First-principles data

- CH3CH2CH2 adsorbed on Ru(0001): r2SCAN+rVV10//rev-vdW-DF2 (remark: the same calculation in rev-vdW-DF2 missed its lab check) energy of formation from CH$_{4}$(g) and H$_{2}$(g) 1.30 eV